Calculated properties

Cs<sub>3</sub>Pm<sub>3</sub>PuS<sub>8</sub> (R-3m) was studied in r2SCAN+rVV10, where its absolute local spin moment on Pu with SOC included and 4f moments omitted equals 3.78 μ_B.
Na<sub>4</sub>Tb<sub>3</sub>PuS<sub>8</sub> (R-3m) was studied in r2SCAN meta-GGA, where its absolute local spin moment on Pu with SOC included and 4f moments omitted equals 4.54 μ_B.
Ba2DyNpO6 (C2/m) was studied in r2SCAN meta-GGA, where its absolute local spin moment on Np with SOC included and 4f moments omitted equals 1.70 μ_B.
UEr3Cs3S8 (R-3m) was studied in r2SCAN+rVV10, where its absolute local spin moment on U with SOC included and 4f moments omitted equals 1.77 μ_B.